Simulation summary

* FeCo2Ni3 (P2/m): LDA density of states within about 0.2 eV of the Fermi level 1.105 states/eV per atom, spin polarisation near the Fermi level -60.01 %, largest spin moment on one atom 2.387 μB